DFT results

crystal & space group & system & method & remark & result \\
\hline
InGaZnO4 & P2/m & pair made of substitutional hafnium on the indium site and substitutional lithium on the zinc site, Ga and Zn ordered in rows, charge 0, on the In site with 6 O at 2.17 to 2.23 Å, atom: Li with 5 O at 1.97 to 2.28 Å, part of the defect & PBEsol ΔSCF on r2SCAN geometries & such values missed their lab check, which had only other elements & Li 1s XPS chemical shift vs. Li on the Zn site (q = -1) 0.40 eV \\
diamond cubic Si & Fd-3m & pair made of a substitutional tin impurity and lithium at an interstitial site, charge +1, atom: Li with 9 Si at 2.45 to 2.77 Å and 1 Sn at 2.78 Å, part of the defect & r2SCAN ΔSCF & such values missed their lab check, which had only other elements; one k-point can split like atoms by about 0.3 eV & Li 1s core-level binding energy shift relative to interstitial Li in charge state +1 0.00 eV; initial-state contribution to the Li 1s core-level shift relative to interstitial Li in charge state +1 0.00 eV; final-state component of the Li 1s CLS (vs. Li_i with q = +1) 0.00 eV \\